An O atom (bonded to 3 In and 1 Zn; 2.34 Å from the defect) at an O vacancy holding two H (charge +2; as one H on metal and a hydroxyl; the missing O was bonded to 3 In; nearest metals In at 2.0 Å, In at 2.1 Å, In at 2.3 Å, Zn at 3.4 Å and In at 3.6 Å) in amorphous indium-zinc oxide (5:1 In:Zn) was studied in r²SCAN (remark: such values missed their lab check; a learned potential made the glass; the sign means little, as η is near 1), where its quadrupole coupling C_Q of ¹⁷O equals -1.06 MHz and its field-gradient asymmetry η equals 0.94.

Within HSE06-D3//r2SCAN+rVV10, GaMe3 adsorbed on InP(100)-(2×2), ending in P dimers with one H each (coverage 0.72 per nm², intact) (remark: not checked against measurements; at best metastable, as a reacted form is lower in r2SCAN+rVV10) is found to have an adsorption energy (negative if bound) of -1.10 eV.

Within HSE06 at r2SCAN's lattice, Mo on In's site next to interstitial O in bixbyite In2O3 [Ia-3] (charge +1, C1 symmetry, local vibrational mode: the 2nd highest of 6) (remark: its lab check passed, but had no case like this) is found to have a harmonic wavenumber of 727 cm-1.

a 6-atom Cu cluster adsorbed on Cl-passivated Si(100)-2×1, one Cl bonded to every dimer atom (lowest form found, unreacted with the surface) was studied in r2SCAN+rVV10 (remark: this method missed its lab check; an atom lies within the surface; a larger cell may hold a lower, longer shape; rests on an intact structure that is metastable against reacting with the surface), where its energy to split into adsorbed clusters of 3 and 3 atoms equals 0.81 eV.

Within RPBE//r2SCAN+rVV10, the reaction Ba* + F* + Si(CH3)3(OCH3)(g) → Ba(OCH3)* + SiF(CH3)3(g) at a top Ba atom (originally bonded to 7 F) on (111) BaF2 (1.48 nm² cell) (remark: not checked against measurements) is found to have a reaction energy of the ligand's uptake of 0.41 eV.

The recoil ejection of Ga from the surface of GaN(0001) with θ(Cl) = 3/4 ML, 1 ML being one per top Ga (kick along the outward normal to the Ga atom, which has 3 Ga-N and 2 Ga-Cl bonds to the surface and lies 2.12 Å below the highest atom, 1.05 nm² cell at 0 K) was studied in r²SCAN, where its mean length of its Ga-N bonds to the surface (before the kick) equals 1.96 Å, its mean length of its Ga-Cl bonds to the surface (before the kick) equals 2.63 Å, its Bader charge of the kicked Ga (before the kick) equals 1.63 e, its mean Bader charge of the Cl bonded to it (before the kick) equals -0.59 e and its mean Bader charge of the N bonded to it (before the kick) equals -1.57 e.

An In atom (bonded to 6 O at 2.14 to 2.28 Å) in amorphous indium-zinc oxide (1:1 In:Zn) (defect-free, quenched sample 7) was studied in r2SCAN with semicore states (remark: such values missed their lab check, which had only other elements; a learned potential made the glass), where its quadrupole coupling C_Q of ¹¹⁵In equals 129 MHz.

Within ωB97M-V/C-PCM//B3LYP-D4, the aqueous cleavage of the Si-O bond of Si(OH)3-OH by H3PO4 (4 further explicit waters, etchant at 1 mol/L, associative path) (remark: this method missed its lab check) is found to have a Gibbs energy barrier at 25 °C (largest rise from the reactants or any minimum reached first) of 67.5 kJ/mol and a log10 of the Eyring rate per bond in s⁻¹ (25 °C, 1 mol/L of etchant) of 1.0.

the gas-phase ion-pair process e⁻ + Fe(CO)2(NO) → Fe(CO)2⁺ + NO⁻ + e⁻ was studied in CCSD(T)//ωB97X-D3(BJ) (remark: not checked against measurements; some of this molecule's thresholds have a large triples correction), where its thermochemical threshold energy at 0 K equals 8.67 eV.

An In atom (bonded to 5 O; 3.65 Å from the defect) at an O vacancy holding one H (charge -1; as H on metal; the missing O was bonded to 3 In and 1 Zn; nearest metals In at 1.9 Å, In at 2.1 Å, In at 2.6 Å, Zn at 2.7 Å and In at 2.9 Å) in amorphous indium-zinc oxide (2:1 In:Zn) was studied in r²SCAN (remark: such values missed their lab check, which had only other elements; a learned potential made the glass; it may ionize in a larger cell; metals trap two of the electrons, and in HSE06 such forms are almost never as stable as charge +1), where its quadrupole coupling C_Q of ¹¹⁵In equals 196 MHz and its field-gradient asymmetry η equals 0.60.

Within HSE06 on r2SCAN geometries, cubic BN (F-43m) doped with O on 1.56% of the N sites (1.3×10²¹ cm⁻³) (periodic array of neutral dopants, at the undoped r2SCAN lattice, no spin-orbit coupling) (remark: not checked against measurements) is found to have a Fermi level above the conduction band edge (undoped host with as many electrons in jellium) of 0.505 eV.

Within PBEsol on rescaled r2SCAN geometries, a pair of carbon and nitrogen interstitials in cobalt metal [Fm-3m] (108-site supercell, 4.97 Å apart, sharing no host neighbours, C beside 6 Co, N beside 6 Co) (remark: not checked against measurements) is found to have a binding energy (positive if they attract) of -0.036 eV.

Within r²SCAN, Ta solute at the Σ5 (310)[001] STGB in bcc W (1.26 solute atoms per nm²) (remark: this method missed its lab check) is found to have a segregation energy from its most stable site in bulk W (negative if bound) (most stable site) of -0.12 eV.

Within r²SCAN, an O atom (bonded to 1 In, 1 Ga and 2 Zn; 3.90 Å from the defect) at interstitial H (charge -1; as a hydroxyl; nearest metals Zn at 2.6 Å, Ga at 2.7 Å, In at 2.7 Å, In at 2.7 Å and Zn at 3.1 Å) in amorphous mixed oxide of indium, gallium and zinc in the atomic proportions 2:1:1 (remark: such values missed their lab check; a learned potential made the glass; it may ionize in a larger cell; metals trap two of the electrons, and in HSE06 such forms are almost never as stable as charge +1; the sign means little, as η is near 1) is found to have a quadrupole coupling C_Q of ¹⁷O of 3.46 MHz and a field-gradient asymmetry η of 0.91.

Within HSE06, the vacancy-Hf pair (VO–HfAl) in rhombohedral lanthanum aluminium oxide [R-3c] (in its lowest form at each charge) (remark: not checked against measurements) is found to have a transition level above valence band (0/-1) of 5.19 eV.

A C atom (in C8H20N2OTa; bonded to 3 H and C; C-C 1.53 Å; one of 3 alike) of the adsorbed product of the step O-Ta(NtBu)(NEt2)2* + H2O → O-Ta(NtBu)(NEt2)(OH)* + HNEt2 (earlier: Ta(NtBu)(NEt2)3 binds at O-H and loses NEt2 as HNEt2) on hydroxylated m-HfO2(-111) slab with 2.3 singly coordinated and 2.3 bridge-bonded OH groups per nm² of surface (coverage 0.76 per nm²) was studied in HSE06 ΔSCF on r2SCAN+rVV10 geometries (remark: not checked against measurements; the product may have lower forms), where its core-level C 1s binding-energy shift (relative to C bonded to 3 H and C in gaseous Ta(NtBu)(NEt2)3, C-C 1.53 Å) equals -0.17 eV.